First-principles data

AMSET (on r2SCAN's bands) predicts that MgSn2O5 [Cc] has a μe in the photodiode of 170.5 cm² V⁻¹ s⁻¹ and a photodiode hole mobility μh of 2.9 cm² V⁻¹ s⁻¹.
AMSET (on r2SCAN's bands) gives CdZn2Ge3As2P4 [I-42d] (wavelength: 670, thickness: 2000, diameter: 20, bias: 3, gap: HSE06, bands: semilocal) a μe in the photodiode of 3606.1 cm² V⁻¹ s⁻¹ and a photodiode hole mobility μh of 525.5 cm² V⁻¹ s⁻¹.
AMSET (on r2SCAN's bands) gives Bi2ZrO4F2 [I4/mmm] (wavelength: 248, thickness: 2000, diameter: 80, bias: 5, gap: HSE06, bands: semilocal) a μe in the photodiode of 38.3 cm² V⁻¹ s⁻¹ and a photodiode hole mobility μh of 6.9 cm² V⁻¹ s⁻¹.
AMSET (on r2SCAN's bands) predicts that RuTeSe [Pmn21] (wavelength: 670, thickness: 2500, diameter: 30, bias: 5, gap: HSE06, bands: semilocal) has a μe in the photodiode of 83.5 cm² V⁻¹ s⁻¹ and a photodiode hole mobility μh of 158.0 cm² V⁻¹ s⁻¹.
AMSET (on r2SCAN's bands) predicts that Ca4MgAl10C10 [C2/m] (wavelength: 405, thickness: 400, diameter: 20, bias: 0.8, gap: HSE06, bands: semilocal) has a μe in the photodiode of 124.3 cm² V⁻¹ s⁻¹ and a photodiode hole mobility μh of 50.2 cm² V⁻¹ s⁻¹.
AMSET (on r2SCAN's bands) gives In2Si2O7 [Fd-3m] (wavelength: 248, thickness: 2000, diameter: 80, bias: 5, gap: HSE06, bands: semilocal) a μe in the photodiode of 106.4 cm² V⁻¹ s⁻¹ and a photodiode hole mobility μh of 4.3 cm² V⁻¹ s⁻¹.
AMSET (on r2SCAN's bands) gives spinel CdGa2O4 [Fd-3m] (wavelength: 266, thickness: 1200, diameter: 40, bias: 3, gap: HSE06, bands: semilocal) a μe in the photodiode of 328.2 cm² V⁻¹ s⁻¹ and a photodiode hole mobility μh of 15.0 cm² V⁻¹ s⁻¹.
AMSET (on r2SCAN's bands) predicts that CdSe [Pa-3] (wavelength: 630, thickness: 500, diameter: 5, bias: 0, gap: HSE06, bands: semilocal) has a μe in the photodiode of 910.5 cm² V⁻¹ s⁻¹ and a photodiode hole mobility μh of 24.1 cm² V⁻¹ s⁻¹.